{"compound": "C54 titanium disilicide", "space_group": "Fddd", "system": "uniaxial [010] strain of -1.5%", "method": "PBEsol", "longest distance from Si to its first shell of neighbours [Å]": 2.760, "mean transverse strain [%]": 0.105}